Ac3Cu2AlO9 (P-3m1) by r²SCAN -> minimum Al–O interatomic distance 1.91 Å, minimum Cu–O interatomic distance 1.96 Å, minimum Ac–O interatomic distance 2.75 Å
NiCu2Al3 (P4/mmm) by r²SCAN -> minimum Ni–Al interatomic distance 2.48 Å, minimum Cu–Al interatomic distance 2.55 Å
Sr2CeCu2Se5 (C2/m) by r²SCAN -> minimum Cu–Se interatomic distance 2.43 Å, minimum Ce–Se interatomic distance 2.85 Å, minimum Sr–Se interatomic distance 3.08 Å
Ca2Mn2C3 (C2/m) by r²SCAN -> minimum Mn–C interatomic distance 1.79 Å, minimum Ca–C interatomic distance 2.51 Å
Hf6IrN4 (Cmcm) by r²SCAN -> minimum Hf–N interatomic distance 2.21 Å, minimum Hf–Ir interatomic distance 2.63 Å
LaPS4 (P21/m) by r2SCAN+rVV10 -> minimum P–S interatomic distance 2.00 Å, minimum La–S interatomic distance 2.85 Å
C4H7ClN2Na2O4S (Imma) by r2SCAN+rVV10 -> minimum H–Cl interatomic distance 2.21 Å, minimum Na–O interatomic distance 2.35 Å
C40H20F8N4O8 (P-1) by r2SCAN+rVV10 -> minimum H–N interatomic distance 1.04 Å, minimum H–O interatomic distance 1.06 Å, minimum C–H interatomic distance 1.08 Å, minimum C–O interatomic distance 1.22 Å, minimum C–N interatomic distance 1.32 Å, minimum C–F interatomic distance 1.33 Å
Rb2InCrI6 (I4/m) by r2SCAN+U+rVV10 -> minimum Cr–I interatomic distance 2.79 Å, minimum In–I interatomic distance 3.04 Å, minimum Rb–I interatomic distance 3.74 Å
MgHfZn2 (P4/mmm) by r²SCAN -> minimum Hf–Zn interatomic distance 2.83 Å, minimum Mg–Zn interatomic distance 2.83 Å
In2TiO3 (Pnma) by r2SCAN+U -> minimum Ti–O interatomic distance 1.78 Å, minimum In–O interatomic distance 2.23 Å
LiNi2Br6 (C2/m) by r2SCAN+U+rVV10 -> minimum Ni–Br interatomic distance 2.48 Å, minimum Li–Br interatomic distance 2.61 Å
Zr2AgAl2 (P4/mbm) by r²SCAN -> minimum Ag–Al interatomic distance 2.58 Å, smallest aluminum–aluminum separation d_min 2.58 Å, minimum Zr–Al interatomic distance 2.85 Å
LaTi2Zn9 (R-3m) by r²SCAN -> smallest zinc–zinc separation d_min 2.51 Å, minimum Ti–Zn interatomic distance 2.85 Å, minimum La–Zn interatomic distance 3.00 Å
Cs2RbLuF6 (Fm-3m) by r²SCAN -> minimum Lu–F interatomic distance 2.13 Å, minimum Rb–F interatomic distance 2.66 Å, minimum Cs–F interatomic distance 3.40 Å
Ta2WS6 (C2/m) by r2SCAN+rVV10 -> minimum Ta–S interatomic distance 2.37 Å, minimum W–S interatomic distance 2.46 Å
La2Pt6ZnP (Pmmn) by r²SCAN -> minimum Pt–P interatomic distance 2.34 Å, minimum Pt–Zn interatomic distance 2.51 Å, minimum La–Pt interatomic distance 3.08 Å
YMg3Cu3 (P63/m) by r²SCAN -> smallest copper–copper separation d_min 2.60 Å, minimum Mg–Cu interatomic distance 2.64 Å, minimum Y–Cu interatomic distance 2.82 Å
SrAg6Zn6 (Immm) by r²SCAN -> smallest zinc–zinc separation d_min 2.58 Å, minimum Ag–Zn interatomic distance 2.70 Å, smallest silver–silver separation d_min 2.76 Å, minimum Sr–Ag interatomic distance 3.23 Å
C10H6N6O3 (P-1) by r2SCAN+rVV10 -> minimum C–H interatomic distance 1.08 Å, smallest nitrogen–nitrogen separation d_min 1.12 Å, minimum O–N interatomic distance 1.23 Å, minimum C–O interatomic distance 1.24 Å, minimum C–N interatomic distance 1.31 Å
TlCeTe2 (R-3m) by r2SCAN+rVV10 -> minimum Ce–Te interatomic distance 3.20 Å, minimum Tl–Te interatomic distance 3.46 Å
Na4P2O7 (P212121) by r²SCAN -> minimum P–O interatomic distance 1.52 Å, minimum Na–O interatomic distance 2.27 Å
In12GaSn3 (P4/mmm) by r²SCAN -> minimum In–Ga interatomic distance 3.15 Å, smallest indium–indium separation d_min 3.15 Å, minimum In–Sn interatomic distance 3.15 Å
La12Ni5Zn (Immm) by r²SCAN -> smallest nickel–nickel separation d_min 2.69 Å, minimum La–Ni interatomic distance 2.75 Å, minimum La–Zn interatomic distance 3.44 Å